Simulation summary

Within DFT-r2SCAN, W$_2$Ru$_2$CoPdSi$_6$ (Fmm2, no. 42) is found to have an avg. distance from Pd to its 8 NNs of 2.522 Å.